First-principles data

formula & symmetry & case & functional & result \\
\hline
monoclinic K2Sr14Ge3Te9 & P2 & - & r2SCAN+rVV10 & calculated density 4.61 g/cm³; decomposition energy (negative if stable) 45 meV per atom; cohesive energy 3.75 eV atom⁻¹ \\
rhombohedral Sr2Al2C2O & R-3m & - & r²SCAN & bulk elastic modulus 113 GPa \\
triclinic NH4C4H4(CH2O2N) & P-1 & - & HSE & calculated minimum direct band gap 4.68 eV \\
orthorhombic YMg4Cu & Cmmm & - & r²SCAN & magnetic moment per atom 0.00 μB/atom \\
tetragonal CuMnSe2 & I-42d & (100) slab & r²SCAN & γ_surf 0.49 J m⁻² \\
tetragonal Ti4W8Au3 & I4mm & - & r²SCAN & cell volume per atom 16.2 Å³/atom \\
cubic Ba2PtTiO6 & Fm-3m & - & HSE & calculated bandgap energy 2.51 eV \\
triclinic FeCo47Si23B & P1 & - & r²SCAN & ΔHf -0.30 eV atom⁻¹ \\
tetragonal Ba2Y2Sc6Zn2In2O3 & I4/mmm & - & r²SCAN & calculated bandgap energy 0.00 eV \\
Cu2NiMn3O8 & C2/m & - & r2SCAN+U & bulk elastic modulus 119 GPa \\
trigonal Y3AgCu2Se6 & P31m & - & DD-r2SCANH with spin-orbit coupling & calculated bandgap energy 2.23 eV \\
tetragonal SrNd2Co2ThO8 & P4/mmm & (001) slab & r²SCAN & γ_surf 1.15 J m⁻² \\